Simulation summary

Within r2SCAN ΔSCF, an In atom (neighbours O at 2.10, 2.11, 2.18, 2.20 and 2.20 Å; nearest metal Zn at 3.28 Å) in amorphous InGaZnO4 (defect-free, quenched sample 1) (remark: not checked against measurements; a learned potential made the glass) is found to have a core-level In 3d binding-energy shift (relative to its element's mean in the defect-free film) of 0.51 eV.